DFT results

When a (110)-oriented surface of Ag2BeSnS4 in I-42m is calculated with r2SCAN+rVV10, the VBM depth below vacuum is 5.97 eV.

We ran r2SCAN on a (023)-oriented surface of Sn2MoO6 in Cmmm and found that its VBM depth below vacuum is 4.75 eV.

When the (110) surface of chalcopyrite CuGaTe2 in I-42d is calculated with r2SCAN+rVV10, the VBM depth below vacuum is 4.88 eV.

We ran r2SCAN on a (011)-oriented surface of Cu2CdIn2Se5 in C2221 and found that its VBM depth below vacuum is 5.16 eV.

We ran r2SCAN+rVV10 on a (011)-oriented surface of ZnTeO4 in P21/c and found that its VBM depth below vacuum is 7.68 eV.

When a (0001)-oriented surface of TlTiSbO6 in P312 is calculated with r2SCAN+U+rVV10, the VBM depth below vacuum is 7.62 eV.

When a (0001)-oriented surface of Ba8V7O22 in R-3m is calculated with r2SCAN, the VBM depth below vacuum is 1.10 eV.

When a (110)-oriented surface of Ag3CuCl4 in Pmn21 is calculated with r2SCAN+rVV10, the VBM depth below vacuum is 6.08 eV.